1. a-InGaZnO4 at a low density of 5.53 g/cm³, O atom (neighbours Ga at 1.86 Å (which has 4 O), Zn at 1.94 Å (4 O), In at 2.32 Å (6 O), In at 2.40 Å (6 O)), melt-quench model no. 4, without defects, 1 eV smearing, energy calibration from the experimental ZnO peak position: r2SCAN with a full core hole (remark: not checked against measurements; a learned potential made the glass) σ_peak (O K-edge absorption, 1st of 3 peaks) 0.94 Mb, σ_peak (O K-edge, 2nd of 3 peaks) 1.05 Mb, photoabsorption cross-section σ at the 3rd of 3 O K-edge peaks 0.41 Mb